Ti(0001) with 3.4 Cl per nm² on its terrace, etch step *TiCl2 + *Cl → TiCl3(g) (the Ti is an adatom, and takes Cl from the terrace), 1.19 nm² cell by r2SCAN+rVV10 (remark: r2SCAN+rVV10's magnetism here may be an artefact; the open-shell product is less sure) → ΔZPE for the step to the separated products -0.04 eV
Hf2Si2O5N2 glass, reaction Hf-N + HCl → Hf-Cl + H-N of one molecule with one Hf-N bond, at one 2.55 Å bond picked as typical, with the attacked Hf bonded to 3 N and 3 O, and the leaving N to 2 Si and 2 Hf at angles of 94°, 97° and 132° to the bond by r2SCAN+rVV10 (remark: a learned potential made the glass; other bonds change too; the molecule falls apart with no barrier; the attacked bond doesn't fully break; includes a lasting rearrangement of the glass) → ZPE(products) − ZPE(free reactant molecule) − ZPE(empty glass) 0.18 eV
bare GaAs(110) slab, etch step *AsH2 + *AsH → *As + AsH3(g) (AsH3 forming from AsH2 and a neighbouring AsH; once the site has reacted with 3 HBr), simulation box with 1.35 nm² in-plane area by r2SCAN+rVV10 (remark: the initial surface may have a lower form; the product's form varies between like surfaces) → ΔE_ZPE to the separated products -0.04 eV
amorphous La2O3, reaction La-O + HCl → La-Cl + H-O of one molecule with one La-O bond, at one 2.46 Å bond picked as typical, with the attacked La bonded to 7 O, and the leaving O to 4 La at angles of 104°, 106° and 135° to the bond by r2SCAN+rVV10 (remark: a learned potential made the glass; other bonds change too; the molecule falls apart with no barrier; the attacked bond doesn't fully break; includes a lasting rearrangement of the glass) → ZPE(products) − ZPE(free reactant molecule) − ZPE(empty glass) 0.14 eV
GaF3(01-12) at its fivefold site, ligand transfer F* + HI → I* + HF, which hands I to a top Ga atom (originally bonded to 5 F), 2.01 nm² cell by r2SCAN+rVV10 (remark: the product has a lower form) → zero-point contribution to the reaction energy with reactants and products both at infinite separation 0.05 eV
Si(100)-(2×1), with one F on each dimer atom, etch step (*Si)2SnF2 → the surface without it + SnF2(g) (SnF2 leaving; once the site has reacted with 1 F2; Sn in place of the reacting Si atom), 1.18 nm² cell by r2SCAN+rVV10 → ΔE_ZPE to the separated products -0.08 eV
(100) ScF3 at the fivefold site, ligand transfer F* + HI → I* + HF, which hands I to a top Sc atom (originally bonded to 5 F), periodic surface cell, 1.62 nm² in area by r2SCAN+rVV10 → zero-point contribution to the reaction energy with reactants and products both at infinite separation 0.07 eV
F/NH-terminated a-Si3N4 (4.3 F/nm², 4.3 NH/nm²), etch step (*N)2(*NH)SiF + F2(g) → (*N)2SiF2···*NHF (F2 adding across the Si-N back bond (to *NH)), at the reacting Si, whose initial neighbours F, N, N and N sit at 1.59, 1.69, 1.80 and 1.84 Å, lateral cell area 1.16 nm² by r2SCAN+rVV10 (remark: its edge-sharing tetrahedra may be unusually reactive; one patch of a glass that a learned potential made; one site of one small amorphous model; other bonds change too; the surface is metastable, as it has a lower form) → ΔZPE of reaction, from isolated reactants to product 0.09 eV
m-ZrO2(-111), clean surface, ligand transfer O* + COF2 → O-COF* + F*, which hands F to a top Zr atom (originally bonded to 6 O), periodic surface cell, 1.33 nm² in area by r2SCAN+rVV10 (remark: the ligand ends on another atom) → ΔZPE of reaction (separated reactants → product) 0.05 eV